Computed values

We ran LDA on ZrIr7 [Fm-3m] (+2% uniaxial strain along [110]) and found that its average DOS within approximately ±0.2 eV of the Fermi level is 0.770 states/eV per atom.

We ran HSE06 on Au7PtZr [Imm2] and found that its average DOS within approximately ±0.2 eV of the Fermi level is 0.341 states/eV per atom.

When Ga3Ge2 [R-3m] (lattice parameters set to Ga3Sn2 values) is calculated with r2SCAN, the average DOS within approximately ±0.2 eV of the Fermi level is 0.477 states/eV per atom.

When AlCd4Hf5 [P4/mmm] ((001) in-plane biaxial strain of +1.5%) is calculated with PBEsol, the average DOS within approximately ±0.2 eV of the Fermi level is 0.893 states/eV per atom and the average in-plane stress (σ_xx + σ_yy)/2 (tensile > 0) is 1.621 GPa.

When Cu3SbTe4 [I-42m] ((001) in-plane biaxial strain of +1%) is calculated with PBEsol, the average DOS within approximately ±0.2 eV of the Fermi level is 0.368 states/eV per atom, the ΔE vs. the undeformed cell is 0.974 meV/atom and the average in-plane stress (σ_xx + σ_yy)/2 (tensile > 0) is 0.601 GPa.

We ran PBEsol on ordered In0.5Ga0.5Se0.25Te0.75 [R3m] ((0001) in-plane biaxial strain of -2.4%) (remark: doubtful) and found that its average DOS within approximately ±0.2 eV of the Fermi level is 0.370 states/eV per atom and its ΔE vs. the undeformed cell is 6.773 meV/atom.

We ran HSE06 on MnIr2 [Cmcm] (remark: not the ground state; doubtful) and found that its average DOS within approximately ±0.2 eV of the Fermi level is 0.747 states/eV per atom.

We ran PBEsol on CoLaGe3 [I4mm] ((001) in-plane biaxial strain of -2%) and found that its average DOS within approximately ±0.2 eV of the Fermi level is 0.346 states/eV per atom, its ΔE vs. the undeformed cell is 10.26 meV/atom and its average in-plane stress (σ_xx + σ_yy)/2 (tensile > 0) is -4.606 GPa.

We ran r2SCAN on GaZnSc [P-62m] and found that its average DOS within approximately ±0.2 eV of the Fermi level is 0.566 states/eV per atom.

When V2NbGe6 [C222] ((010) biaxial strain, ε_∥ = -2.25%, ε_⊥ = 0) is calculated with OFR2, the average DOS within approximately ±0.2 eV of the Fermi level is 0.508 states/eV per atom.

When Nb6CuAsP [P-6] (+2.4% biaxial strain in the (0001) plane, other dimensions held) is calculated with r2SCAN, the average DOS within approximately ±0.2 eV of the Fermi level is 0.854 states/eV per atom, the ΔE vs. the undeformed cell is 21.70 meV/atom and the average in-plane stress (σ_xx + σ_yy)/2 (tensile > 0) is 8.352 GPa.

When B2 AlPd (uniaxial strain ε = -0.5% along [111]) is calculated with rMS-RPBEl, the average DOS within approximately ±0.2 eV of the Fermi level is 0.312 states/eV per atom, the Fermi velocity averaged over the Fermi surface is 10.57 10⁵ m/s, the ΔE vs. the undeformed cell is 0.264 meV/atom and the stress along the uniaxial loading direction (positive for tension) is -1.208 GPa.

We ran PBEsol on Ti2Si [Cmcm] (on the lattice of Ti2Ga) and found that its average DOS within approximately ±0.2 eV of the Fermi level is 0.933 states/eV per atom.

We ran r2SCAN on Ti2CuSb3 [P-4m2] (lattice parameters set to CuTa2Sb3 values) and found that its average DOS within approximately ±0.2 eV of the Fermi level is 0.737 states/eV per atom, its arithmetic mean of the Voigt and Reuss shear moduli is 56.71 GPa, its Hill-averaged Young's modulus is 143.5 GPa, its elastic constant C11 is 171.1 GPa, its elastic constant C12 is 85.88 GPa and its elastic constant C13 is 59.55 GPa.

We ran r2SCAN on ordered NiGe0.5Si0.5 [Pmc21] (under uniaxial strain of +1.6% in the [100] direction, other dimensions fixed) (remark: doubtful: the k-mesh, or the interpolation on it, may be too coarse) and found that its average DOS within approximately ±0.2 eV of the Fermi level is 0.275 states/eV per atom.

We ran PBEsol+SOC on NiCo6Al [P4/mmm] and found that its average DOS within approximately ±0.2 eV of the Fermi level is 1.428 states/eV per atom, its maximum spin magnetic moment on a single atom is 1.694 Bohr magnetons and its maximum magnitude of the site-projected orbital moment is 0.079 Bohr magnetons.

When ordered HfSi1.5Ge1.5C [R3m] is calculated with PBEsol, the average DOS within approximately ±0.2 eV of the Fermi level is 0.480 states/eV per atom.

When FeNiLa2Si4 [Amm2] is calculated with N12, the average DOS within approximately ±0.2 eV of the Fermi level is 0.578 states/eV per atom, the spin polarisation near the Fermi level is 17.52 % and the maximum spin magnetic moment on a single atom is 0.651 Bohr magnetons.

When Ga3CuBa [I4mm] ((001) biaxial strain, ε_∥ = +2.4%, ε_⊥ = 0) is calculated with TASK, the average DOS within approximately ±0.2 eV of the Fermi level is 0.372 states/eV per atom.

When Pt2Ta3ZrGe4 [Cm] (uniaxial strain ε = +1% along [001]) is calculated with PBEsol, the average DOS within approximately ±0.2 eV of the Fermi level is 0.374 states/eV per atom, the ΔE vs. the undeformed cell is 0.389 meV/atom and the stress along the uniaxial loading direction (positive for tension) is 0.912 GPa.

We ran TM on V4CrIr5 [P4/mmm] and found that its average DOS within approximately ±0.2 eV of the Fermi level is 1.056 states/eV per atom.

When a sheet of ZrSnS2Se2 is calculated with WC, the average DOS within approximately ±0.2 eV of the Fermi level is 0.142 states/eV per atom.

When BiVF6 [Fm-3m] is calculated with v2-sregTM (remark: doubtful: the average over energy may be far from the value at the Fermi level itself, and can even change the other way), the average DOS within approximately ±0.2 eV of the Fermi level is 1.006 states/eV per atom.

We ran optB88-vdW on Ga3Se4 [R-3m] and found that its average DOS within approximately ±0.2 eV of the Fermi level is 0.170 states/eV per atom.